Calculated properties

scheelite-type YVO4 (I41/a, no. 88); DFT-r2SCAN; density: 4.78 g/cm³; energy above competing phases: 23 meV/atom; cohesive energy: 6.63 eV/atom; vs expt.: YVO4 (I41/amd): density = 4.22 g/cm³ (298 K)
B2OS2 (P-3m1, no. 164), non-spin-polarized; r2SCAN+rVV10; density: 2.61 g/cm³; cohesive energy: 5.48 eV/atom
GaSn2Sb (P3m1, no. 156); r2SCAN+rVV10; density: 5.61 g/cm³; energy above competing phases: 60 meV/atom; cohesive energy: 3.23 eV/atom; states at Fermi level: 0.03 per eV per atom
BaCo2NbN3 (Pm, no. 6); DFT-r2SCAN; density: 6.32 g/cm³; energy above competing phases: 158 meV/atom; cohesive energy: 5.21 eV/atom; states at Fermi level: 0.09 per eV per atom
Fr2KSb (F-43m, no. 216); r2SCAN+rVV10; density: 5.50 g/cm³
Ti3Mn6Al2Si2 (R-3m, no. 166); DFT-PBEsol; density: 6.17 g/cm³; energy above competing phases: 60 meV/atom; states at Fermi level: 0.75 per eV per atom
Ti2SeS2 (P21, no. 4); r2SCAN+rVV10; density: 4.36 g/cm³; energy above competing phases: -6 meV/atom; cohesive energy: 5.32 eV/atom; states at Fermi level: 0.45 per eV per atom
NaBaBO3 (C2/m, no. 12); DFT-r2SCAN; density: 4.50 g/cm³; energy above competing phases: -36 meV/atom; cohesive energy: 5.71 eV/atom
α-quartz-type FePO4 (P3121, no. 152); r2SCAN+U; density: 3.02 g/cm³; energy above competing phases: 16 meV/atom; vs expt.: density = 3.02 g/cm³ (α, trigonal)
WNi (P4/nmm); DFT-r2SCAN; density: 15.27 g/cm³; cohesive energy: 6.20 eV/atom; states at Fermi level: 0.889 per eV per atom
Au2RuMoO6 (P3); r2SCAN+U; density: 8.53 g/cm³; energy above competing phases: 79 meV/atom; states at Fermi level: 0.17 per eV per atom
Li2C2 (Immm, no. 71); DFT-r2SCAN; density: 1.35 g/cm³; energy above competing phases: 11 meV/atom; cohesive energy: 4.67 eV/atom; vs expt.: density = 1.3 g/cm³ (orthorhombic)
VO2(M), non-spin-polarized; DFT-r2SCAN; density: 4.74 g/cm³; cohesive energy: 6.02 eV/atom; vs expt.: VO2 (P21/c): density = 4.65 g/cm³ (specific gravity), cohesive energy = 5.96 eV per atom (heats of formation)
Cu8NiTa10F60 (Im-3m, no. 229); r2SCAN+U; density: 2.21 g/cm³; energy above competing phases: 87 meV/atom
Hg2ZnO3 (Pc, no. 7); r2SCAN+rVV10; density: 9.82 g/cm³; energy above competing phases: 20 meV/atom; cohesive energy: 2.79 eV/atom
InZrSbO6 (P21, no. 4); r2SCAN+rVV10; density: 6.50 g/cm³; energy above competing phases: 22 meV/atom; cohesive energy: 5.61 eV/atom